[SevenNet-l3i5 (machine-learned potential)] trigonal Br4N4NbTa3 in P3m1, #156 (remark: doubtful: it includes the strain energy of another functional's geometry): enthalpy of mixing ΔH_mix from the P3m1 end members NbNBr and TaNBr = 51.84 meV per atom